We ran DFT (PBEsol) on tetragonal BaTiO3 in P4mm and found that its energy per atom referenced to the Pm-3m structure is -2.78 meV/atom.